Calculated properties

When PtCs4P2 [R-3m, No. 166] is calculated with r2SCAN+rVV10, the average on-site plus induced spin moment μs per Pt is 2 μ_B.
We ran r2SCAN+U on TaMnMg2O6 [P1, No. 1] and found that its average on-site plus induced spin moment μs per Mn is 4 μ_B.
We ran r2SCAN on CoMgY [Cmcm, No. 63] and found that its average on-site plus induced spin moment μs per Co is 0.84 μ_B.
We ran r2SCAN on TaIrZnO6 [P42nm, No. 102] and found that its average on-site plus induced spin moment μs per Ir is 1.82 μ_B.
We ran r2SCAN on Sr3Ag2Fe2O5S2 [I4/mmm] and found that its average on-site plus induced spin moment μs per Fe is 4.8 μ_B.
When MnK3Br5 [I4/mcm, No. 140] is calculated with r2SCAN+U+rVV10, the average on-site plus induced spin moment μs per Mn is 5 μ_B.
We ran r2SCAN+U on NiGeO3 [R-3, No. 148] and found that its average on-site plus induced spin moment μs per Ni is 2 μ_B.
When Cs3FeBr5 [I4/mcm] is calculated with r2SCAN+U+rVV10, the average on-site plus induced spin moment μs per Fe is 4 μ_B.
When NiLaTeO6 [C2, No. 5] is calculated with r2SCAN+U, the average on-site plus induced spin moment μs per Ni is 1 μ_B.
We ran r2SCAN on CrSc3Mg2S8 [R-3m, No. 166] and found that its average on-site plus induced spin moment μs per Cr is 3 μ_B.
When Mn3Li2I8 [R-3m, No. 166] is calculated with r2SCAN+U+rVV10, the average on-site plus induced spin moment μs per Mn is 5 μ_B.
When HgNaRb2F6 [I4/mmm, No. 139] is calculated with r2SCAN, the average on-site plus induced spin moment μs per Hg is 1 μ_B.